DFT results

With r2SCAN, from the optical spectrum, we obtain for AlN$_{3}$Sc$_{4}$ [P6$_{3}$/mmc, hexagonal] (wavelength: 450, thickness: 10) a Drude plasma frequency of 3.70 eV. Calculations on the Fm$\bar{3}$m NaCl (100)/I4/mmm Sr$_{3}$Ti$_{2}$O$_{7}$ (001) heterojunction, coincidence cell 2 with r2SCAN+rVV10 with HSE06 band edges yield a valence-band edge of the film above that of the substrate of -2.56 eV and a conduction-band edge of the film above that of the substrate of 0.673 eV. With dielectric-dependent PBE0, we obtain for a film of a-Sc$_{2}$O$_{3}$ on GaN (remark: a learned potential made the glass) a calculated insulator band gap of 5.78 eV. With r2SCAN+rVV10 with HSE06 band edges, we obtain for Pnma Nb$_{2}$C (100) deposited on Immm Na$_{2}$PtO$_{2}$ (011) (remark: this method failed a lab check: a barrier's change between two metals on one substrate) a Schottky barrier to the conduction band of 0.931 eV and a Schottky barrier to the valence band of 2.26 eV. Calculations on a bilayer with In2Se3-tet on top of HfS$_{2}$ with r2SCAN+rVV10 yield an interfacial binding energy (E$_{b}$) of 13.0 meV Å⁻², a vdW gap width of 3.37 Å and an interface dipole of -0.102 eV. Calculations on the R$\bar{3}$m Sb$_{2}$Te$_{3}$ (0001)/Pbcn AlTaO$_{4}$ (010) heterojunction with r2SCAN+rVV10 with HSE06 band edges yield a valence-band edge of the film above that of the substrate of 2.62 eV and a conduction-band edge of the film above that of the substrate of -2.15 eV. Calculations on P21/m V2O5(001) on F-43m BeS(111)B with r2SCAN+rVV10 with HSE06 band edges yield a valence-band edge of the film above that of the substrate of -1.95 eV and a conduction-band edge of the film above that of the substrate of -3.20 eV. With HSE06 with r2SCAN's spin-orbit shift, we obtain for a bilayer with WTe$_{2}$ on top of MoSi$_{2}$N$_{4}$ a calculated band gap E$_{g}$ of the bottom layer of 2.40 eV and a calculated band gap E$_{g}$ of the top layer of 1.14 eV. With r2SCAN+rVV10 with HSE06 band edges, we obtain for the I$\bar{4}$ BPO$_{4}$ (100)/I$\bar{4}$2d CuAlSe$_{2}$ (110) heterojunction a valence-band edge of the film above that of the substrate of -6.16 eV and a conduction-band edge of the film above that of the substrate of 1.16 eV. With r2SCAN+rVV10, we obtain for a film of Pa$\bar{3}$ PdAs$_{2}$ (100) on Fd$\bar{3}$m ZrMo$_{2}$ (100) a work of separation (WoS) of 3.49 J/m², a shortest distance across the interface of 2.48 Å and a work function of the film minus that of the substrate of 1.66 eV. Calculations on Fm-3m Ag(110) on Pnma CaMnO3(100) with r2SCAN+rVV10 with HSE06 band edges (remark: this method failed a lab check: a barrier's change between two metals on one substrate) yield a Schottky barrier to the conduction band of 0.173 eV and a Schottky barrier to the valence band of 1.74 eV. With r2SCAN+rVV10, we obtain for a film of Cmc2$_{1}$ K$_{2}$Se$_{3}$ (010) on R$\bar{3}$m NaLuS$_{2}$ (10$\bar{1}$4), coincidence cell 2 a work of separation (WoS) of 0.487 J/m², a shortest distance across the interface of 2.97 Å and an interface dipole of -1.25 eV. With r2SCAN+rVV10 with HSE06 band edges, we obtain for the R$\bar{3}$m Bi$_{2}$GeTe$_{4}$ (0001)/R$\bar{3}$m Bi$_{2}$Te$_{3}$ (0001) heterojunction a valence-band edge of the film above that of the substrate of 0.218 eV and a conduction-band edge of the film above that of the substrate of 0.299 eV. Calculations on Fm-3m TaN(100) on Im-3m W(100), fit 4 with r2SCAN+rVV10 yield a work of separation (WoS) of 3.94 J/m², a shortest distance across the interface of 2.18 Å and a work function of the film minus that of the substrate of -1.47 eV. With r2SCAN+rVV10, we obtain for a film of Cmc2$_{1}$ Cs$_{2}$Se$_{3}$ (110) on R$\bar{3}$m RbTmS$_{2}$ (0001) a work of separation (WoS) of 0.391 J/m², a shortest distance across the interface of 3.27 Å and an interface dipole of 1.97 eV. Calculations on Hf3Ga on amorphous Al2O3 with r2SCAN with HSE06 band edges (remark: a learned potential made the glass; doubtful) yield a Schottky barrier to the valence band of 4.64 eV. With r2SCAN+rVV10, we obtain for R-3m KErTe2(11-20) on P63/mmc MoTe2(0001) a work of separation (WoS) of 0.272 J/m², a shortest distance across the interface of 3.46 Å and an interface dipole of -0.144 eV. With r2SCAN+rVV10, we obtain for Amm2 BaTiO3(010) on Fd-3m Ge(110), fit 2 a work of separation (WoS) of 1.18 J/m², a shortest distance across the interface of 1.90 Å and an interface dipole of -1.37 eV. With DFT (r2SCAN), we obtain for Al$_{2}$C$_{3}$Nb$_{5}$ [R$\bar{3}$m, rhombohedral] a net magnetization of 0.0 Bohr magnetons per atom. With r2SCAN+rVV10, we obtain for a film of I4/mmm TiH$_{2}$ (101) on Pm$\bar{3}$m LuMg (100) a work of separation (WoS) of 2.10 J/m², a shortest distance across the interface of 2.18 Å and a work function of the film minus that of the substrate of 0.959 eV. Calculations on C2 Ni$_{5}$Ge$_{3}$ (100) deposited on P6$_{3}$/mmc InSe (0001) with r2SCAN+rVV10 with HSE06 band edges (remark: this method failed a lab check: a barrier's change between two metals on one substrate) yield a Schottky barrier to the conduction band of 0.448 eV and a Schottky barrier to the valence band of 0.674 eV. With r2SCAN+rVV10, we obtain for a film of I$\bar{4}$2d CuBSe$_{2}$ (101) on Fd$\bar{3}$m Si (110), coincidence cell 2 a work of separation (WoS) of 1.64 J/m², a shortest distance across the interface of 2.28 Å and an interface dipole of -0.457 eV. Calculations on Fm$\bar{3}$m NiSi$_{2}$ (111) deposited on P6$_{3}$/mmc WSe$_{2}$ (0001) with r2SCAN+rVV10 with HSE06 band edges (remark: this method failed a lab check: a barrier's change between two metals on one substrate) yield a Schottky barrier to the conduction band of 0.731 eV and a Schottky barrier to the valence band of 0.685 eV. Calculations on RbLaS2(10-11) covered by Mo5Si3(110) with r2SCAN+rVV10 yield a shortest distance across the interface of 2.44 Å and an interface dipole of 2.29 eV.